Computed values

Compound, Symmetry, Method, Result
CaLuPd6Ge, "R3m, rhombohedral", "a learned potential, on a structure that the potential relaxed and DFT didn't", "volume by a learned potential, on a structure that it relaxed and DFT didn't 17.33 Å³ per atom; formation energy by a learned potential, on a structure that it relaxed and DFT didn't -0.780 eV per atom; energy above rivals by a learned potential, on a structure that it relaxed and DFT didn't 47 meV per atom"
inverse spinel CuFe2O4, "Imma, orthorhombic", r²SCANh, band gap by r2SCANh 1.85 eV; excess of the least direct gap over the band gap by r2SCANh 0.01 eV
Rb2SbBrCl4, "I4mm, tetragonal", a fit to the RPA's screening (on r²SCAN's bands), inverse range of the screening 1.21 Å⁻¹
Fe4NiP, "P3m1, trigonal", DFT-r2SCAN, density 7.71 g/cm³; energy above competing phases 98 meV/atom; cohesive energy 4.58 eV/atom; states at Fermi level 0.31 per eV per atom